Calculated properties

* HgAs2 [C2/m]: rev-vdW-DF2 computed band gap E_g 0.00 eV
* IrOF4 [C2221]: r2SCAN+rVV10 ΔE vs. competing phases 27 meV per atom